Pd-In compound PdIn$_{6}$ (space group P4/mmm), neutral In vacancy (site 1 of 3), 28-site supercell, μ_Pd at the Pd-rich limit
functional: r2SCAN
energy of formation: -0.06 eV